Calculated properties

When monoclinic MoOI$_{2}$ (C2/m, monoclinic) is calculated with r²SCAN+U+rVV10, the shortest Mo–O bond length is 1.92 Å and the shortest Mo–I bond length is 2.83 Å.
We ran r2SCAN on tetragonal Sr$_{2}$RhCu$_{3}$Sb$_{4}$ (P$\bar{4}$m2, tetragonal) and found that its shortest Cu–Sb bond length is 2.58 Å, its shortest Rh–Sb bond length is 2.65 Å and its shortest Sr–Rh bond length is 3.41 Å.